Calculated properties

Compound & Symmetry & Functional & Result \\
\hline
AgClF$_{6}$K$_{2}$ & P-1 & DFT-r2SCAN & hole mass 8° off [011] 2.7 m_e; hole mass 10° off [01−1] 18 m_e \\
RhSbSe & Pmn2$_{1}$ & DFT-HSE06 & calculated band gap E$_{g}$ 0.12 eV \\
Fe4Ni15Sn & P4/mmm & DFT-r2SCAN & mean Bader effective charge Q$_{B}$ of Fe 0.53 e; mean Bader effective charge Q$_{B}$ of Ni -0.18 e; mean Bader effective charge Q$_{B}$ of Sn 0.55 e \\
O$_{7}$STeTh & P2$_{1}$/c & DFT-r2SCAN & shortest S–O distance 1.47 Å; shortest Te–O distance 1.85 Å; shortest Th–O distance 2.29 Å \\